Compound & System & Theory & Remark & Result \\
\hline
polar orthorhombic (Pca21) ZrO2 with La on 12.5% of the cation sites and W on 6.25% of the cation sites & stress-free, one quasi-random Zr26La4W2O64 cell, single domain, axis 1 the long one and 3 along the polarization as counted from fluorite & DFT (LDA) & not checked against measurements & piezoelectric charge coefficient (d33) -9.4 pm/V; piezoelectric charge coefficient (d31) 2.0 pm/V; piezoelectric charge coefficient (d32) 3.1 pm/V; piezoelectric charge coefficient (d15) 1.7 pm/V; piezoelectric charge coefficient (d24) 22.9 pm/V; film piezoelectric modulus d33,f under substrate clamping, along c -7.35 pm/V \\
Sr-Ti co-doped wurtzite GaN with 25% Sr and 25% Ti on the cation sites & zero pressure, one Ga$_{24}$Sr$_{12}$Ti$_{12}$N$_{48}$ SQS, single-domain state & DFT-PBEsol & the same calculation in r2SCAN+rVV10 missed its lab check & piezoelectric charge coefficient (d33) 11.0 pm/V; piezoelectric charge coefficient (d31) -4.4 pm/V; piezoelectric charge coefficient (d15) -5.0 pm/V; film piezoelectric modulus d33,f under substrate clamping, along c 6.51 pm/V \\
polar orthorhombic HfO$_2$ (space group Pca2_1) with 3.12% of the cations replaced by Y and 3.12% by P & 0 GPa, Hf$_{30}$YPO$_{64}$ quasirandom supercell, single configuration, single domain, 1-axis on the long axis, 3-axis on the polarization vector as defined from cubic fluorite & DFT-PBEsol & not checked against measurements & piezoelectric charge coefficient (d33) -1.3 pm/V; piezoelectric charge coefficient (d31) -3.5 pm/V; piezoelectric charge coefficient (d32) -2.1 pm/V; piezoelectric charge coefficient (d15) -2.4 pm/V; piezoelectric charge coefficient (d24) 8.2 pm/V; film piezoelectric modulus d33,f under substrate clamping, along c -3.22 pm/V \\
polar orthorhombic Hf$_{0.5}$Zr$_{0.5}$O$_2$ (space group Pca2_1) with 9.38% of the cations replaced by Sc and 9.38% by V & 0 GPa, Hf$_{13}$Zr$_{13}$Sc$_3$V$_3$O$_{64}$ quasirandom supercell, single configuration, single domain, 1-axis on the long axis, 3-axis on the polarization vector as defined from cubic fluorite & hybrid DFT (HSE06) & not checked against measurements; uncertain, as one strain is very soft; functionals disagree widely & piezoelectric charge coefficient (d33) -0.9 pm/V \\
polar orthorhombic HfO$_2$ (space group Pca2_1) with 6.25% of the cations replaced by Y and 6.25% by P & 0 GPa, Hf$_{28}$Y$_2$P$_2$O$_{64}$ quasirandom supercell, single configuration, single domain, 1-axis on the long axis, 3-axis on the polarization vector as defined from cubic fluorite & DFT-PBEsol & not checked against measurements & piezoelectric charge coefficient (d33) -3.9 pm/V; piezoelectric charge coefficient (d31) 0.2 pm/V; piezoelectric charge coefficient (d32) -5.0 pm/V; piezoelectric charge coefficient (d15) 2.6 pm/V; piezoelectric charge coefficient (d24) 4.2 pm/V; film piezoelectric modulus d33,f under substrate clamping, along c -5.51 pm/V \\
Sn-doped wurtzite ZnO with Sn on 2.08% of cation sites and charge-compensating vacancies on 2.08% of cation sites & zero pressure, one Zn$_{46}$SnO$_{48}$ SQS, single-domain state & r2SCAN+rVV10 & this method missed its lab check & piezoelectric charge coefficient (d33) 15.9 pm/V; piezoelectric charge coefficient (d31) -7.0 pm/V; piezoelectric charge coefficient (d15) -13.8 pm/V; film piezoelectric modulus d33,f under substrate clamping, along c 7.98 pm/V \\
Na-Al co-doped wurtzite ZnO with 25% Na and 25% Al on the cation sites & zero pressure, one Zn$_{24}$Na$_{12}$Al$_{12}$O$_{48}$ SQS, single-domain state & DFT (r2SCAN) & the same calculation in r2SCAN+rVV10 missed its lab check & piezoelectric charge coefficient (d33) 14.9 pm/V; piezoelectric charge coefficient (d31) -6.6 pm/V; piezoelectric charge coefficient (d15) -9.7 pm/V; film piezoelectric modulus d33,f under substrate clamping, along c 8.16 pm/V \\
Sr-Si co-doped wurtzite GaN with 25% Sr and 25% Si on the cation sites & zero pressure, one Ga$_{24}$Sr$_{12}$Si$_{12}$N$_{48}$ SQS, single-domain state & DFT (LDA) & the same calculation in r2SCAN+rVV10 missed its lab check; functionals disagree widely & piezoelectric charge coefficient (d33) 3.9 pm/V; film piezoelectric modulus d33,f under substrate clamping, along c 2.52 pm/V \\
wurtzite AlN with Ga on 4.17% of the cation sites and Gd on 4.17% of the cation sites & stress-free, one quasi-random Al44Ga2Gd2N48 cell, single domain & DFT-PBEsol & the same calculation in r2SCAN+rVV10 missed its lab check & piezoelectric charge coefficient (d33) 6.6 pm/V; piezoelectric charge coefficient (d31) -2.8 pm/V; piezoelectric charge coefficient (d15) -3.7 pm/V; film piezoelectric modulus d33,f under substrate clamping, along c 4.74 pm/V \\
polar o-ZrO$_2$ co-doped with cation-site Y (3.12%) and anion-site Cl (1.56%) & 0 GPa, Zr$_{31}$YO$_{63}$Cl quasirandom supercell, single configuration, single domain, 1-axis on the long axis, 3-axis on the polarization vector as defined from cubic fluorite & DFT (LDA) & not checked against measurements & piezoelectric charge coefficient (d33) -3.7 pm/V; piezoelectric charge coefficient (d31) -0.8 pm/V; piezoelectric charge coefficient (d32) -2.9 pm/V; piezoelectric charge coefficient (d15) -2.2 pm/V; piezoelectric charge coefficient (d24) 8.5 pm/V; film piezoelectric modulus d33,f under substrate clamping, along c -5.06 pm/V \\
polar orthorhombic (Pca21) ZrO2 with Ce on 12.5% of the cation sites, with the dopants filling adjacent cation planes in turn, normal to the polar phase's a axis & stress-free, Zr28Ce4O64 cell, single domain, axis 1 the long one and 3 along the polarization as counted from fluorite & hybrid DFT (HSE06) & not checked against measurements & piezoelectric charge coefficient (d33) -2.5 pm/V; piezoelectric charge coefficient (d31) -4.1 pm/V; piezoelectric charge coefficient (d32) -2.9 pm/V; piezoelectric charge coefficient (d15) -3.8 pm/V; piezoelectric charge coefficient (d24) 7.6 pm/V; film piezoelectric modulus d33,f under substrate clamping, along c -4.53 pm/V \\
Se-substituted polar orthorhombic HfO$_2$ (Pca2_1) with Se on 6.25% of the anion sites & cell and ions relaxed to zero stress, Hf$_{32}$O$_{60}$Se$_4$ cell, single-domain state, 1 along the long axis, 3 along P measured from the fluorite phase & DFT-PBEsol & not checked against measurements & piezoelectric charge coefficient (d33) -4.9 pm/V; piezoelectric charge coefficient (d31) -3.1 pm/V; piezoelectric charge coefficient (d32) 2.5 pm/V; piezoelectric charge coefficient (d15) -1.1 pm/V; piezoelectric charge coefficient (d24) 6.5 pm/V; film piezoelectric modulus d33,f under substrate clamping, along c -4.95 pm/V \\
Mg-Sn co-doped wurtzite GaN with 12.5% Mg and 12.5% Sn on the cation sites & zero pressure, one Ga$_{36}$Mg$_6$Sn$_6$N$_{48}$ SQS, single-domain state & r2SCAN+rVV10 & this method missed its lab check & piezoelectric charge coefficient (d33) 4.4 pm/V; piezoelectric charge coefficient (d31) -2.1 pm/V; piezoelectric charge coefficient (d15) -4.0 pm/V; film piezoelectric modulus d33,f under substrate clamping, along c 3.20 pm/V \\
Na-Sc co-doped wurtzite ZnO with 8.33% Na and 8.33% Sc on the cation sites & zero pressure, one Zn$_{40}$Na$_4$Sc$_4$O$_{48}$ SQS, single-domain state & hybrid DFT (HSE06) & the same calculation in r2SCAN+rVV10 missed its lab check & piezoelectric charge coefficient (d33) 14.9 pm/V; piezoelectric charge coefficient (d31) -6.4 pm/V; piezoelectric charge coefficient (d15) -9.3 pm/V; film piezoelectric modulus d33,f under substrate clamping, along c 7.56 pm/V \\
Hf$_{0.25}$Zr$_{0.75}$O$_2$ (polar orthorhombic Pca2₁) doped with Ca on 6.25% of the cation sublattice and charge-balanced by vacancies on 3.12% of O sites & 0 GPa, Zr$_{23}$Hf$_7$Ca$_2$O$_{62}$ quasirandom supercell, single configuration, single domain, 1-axis on the long axis, 3-axis on the polarization vector as defined from cubic fluorite & DFT (LDA) & not checked against measurements & piezoelectric charge coefficient (d33) -2.9 pm/V; piezoelectric charge coefficient (d31) 1.7 pm/V; piezoelectric charge coefficient (d32) -3.9 pm/V; piezoelectric charge coefficient (d15) -0.5 pm/V; piezoelectric charge coefficient (d24) 8.6 pm/V; film piezoelectric modulus d33,f under substrate clamping, along c -3.69 pm/V \\
polar orthorhombic (Pca21) HfO2 with Al on 6.25% of the cation sites and H on 3.12% of the anion sites & stress-free, one quasi-random Hf30Al2O62H2 cell, single domain, axis 1 the long one and 3 along the polarization as counted from fluorite & r2SCAN+rVV10 & not checked against measurements & piezoelectric charge coefficient (d33) -2.9 pm/V; piezoelectric charge coefficient (d31) -3.3 pm/V; piezoelectric charge coefficient (d32) -1.7 pm/V; piezoelectric charge coefficient (d15) -3.8 pm/V; piezoelectric charge coefficient (d24) 6.4 pm/V; film piezoelectric modulus d33,f under substrate clamping, along c -4.39 pm/V \\